Co3Ni3Sb2 (P4mm, no. 99), substitutional Cu on the Ni site (CuNi) (next to 4 Co, 4 Ni and 4 Sb), 8.33% Cu by PBEsol -> density of states within about 0.4 eV of the Fermi level 0.866 states/eV per atom, net spin moment of the cell 4.445 μB, largest spin moment on one atom 0.678 μB
TiO2, (001)-cut slab, about 9 Å thick, with Se for the outermost O by PW91 -> ionization potential 6.69 eV